Calculated properties

[DFT (PBEsol)] beta-gallium sesquioxide in C2/m, point defect Fe_Ga, octahedral Ga site, charge +1, 2 unpaired electrons (remark: sensitive to a small gap between the defect's levels): on-site force constant of Fe (softest direction) = 25.3 eV/Å², on-site force constant of Fe (intermediate direction) = 28.0 eV/Å², on-site force constant of Fe (stiffest direction) = 31.2 eV/Å²
[DFT (r2SCAN)] w-aluminium nitride, point defect Fe_Al, charge +2, 3 unpaired electrons (remark: rough, as its electronic state depends on the k-points; the force constants are rough): on-site force constant of Fe (softest direction) = 21.1 eV/Å², on-site force constant of Fe (intermediate direction) = 25.9 eV/Å², on-site force constant of Fe (stiffest direction) = 27.1 eV/Å²